Simulation summary

* Ba6Sr3In [P21/m]: r2SCAN magnetic moment 0.00 μB/atom
* GaSn5Te6 [C2/m]: r²SCAN+rVV10 states at Fermi level with spin-orbit coupling 0.32 per eV per atom
* RbCdP [P63/mmc]: r²SCAN+rVV10 hole mass (in the ab plane) 0.28 m_e, hole mass (along c) 5.7 m_e
* La8As3Se4 [C2/m]: r²SCAN+rVV10 formation energy -1.95 eV/atom
* Er5Si3C [P63/mcm]: r2SCAN interband ε2 (0.5 eV) 29, interband ε2 (0.75 eV) 17, interband ε2 (1 eV) 25, interband ε2 (1.25 eV) 27, interband ε2 (1.5 eV) 16, interband ε2 (2 eV) 14
* Mg4Ag3Ga2 [C2/m]: r2SCAN field gradient Vzz (Ga) 0.74 ×10²¹ V/m², field gradient's asymmetry (Ga) 0.44, quadrupole coupling size (Ga) 3.04 MHz, highest NQR line (Ga) 1.57 MHz
* C15H10Br4N2 [P-1]: r²SCAN+rVV10 volume 12.7 Å³/atom
* Mg3IrPd2In3 [P-62m], Mössbauer hyperfine parameters of 193Ir: r2SCAN isomer shift against Ir metal (Ir) -0.53 mm/s